| crystal | symmetry | theory | E<sub>f</sub> [eV per atom] |
|---|---|---|---|
| SnCdO<sub>3</sub> | Cmcm, No. 63 | GGA-PBEsol | -1.42 |
| SnCuTi<sub>2</sub> | P4/mmm, No. 123 | PET-OMat-S (machine-learned potential) | -0.24 |